Calculated properties

* Ba$_3$IrO$_5$ in Immm: PBEsol volume 16.4 Å³ per atom
* HfCuSi2 in P4/nmm: SevenNet-l3i5 (machine-learned potential) volume 15.3 Å³ per atom
* Ba2AsBr in R-3m: rSCAN (remark: doubtful) direction-averaged hole mass m$_h$ (harmonic mean) 1.456 m_0
* AuNiO$_2$ in C2/c: PBEsol (remark: doubtful) volume 11.4 Å³ per atom
* CoRh$_3$Sb$_4$P$_4$ in P1: MACE-MPA-0 (machine-learned potential) Hill shear modulus 59.85 GPa, isotropic Young's modulus in the Voigt–Reuss–Hill (VRH) scheme 154.3 GPa, Poisson's ratio (Voigt–Reuss–Hill average) 0.289, polycrystalline P-wave velocity 5.220 km/s, transverse sound velocity v$_t$ of the polycrystalline aggregate 2.841 km/s, elastic Debye temperature θ$_D$ 358.3 K
* CaNiO in P42/mmc, on the lattice of CaNiN: optB86b-vdW largest atomic spin magnetic moment 0.000 μB
* 15R-SiC in R3m: PBEsol electron effective mass m* 0.34 m_0; vs expt.: electron mass = 1 m_e (15R)
* Co$_3$Ge in P6$_3$/mmc: HSE06 net magnetization 1.37 μB/atom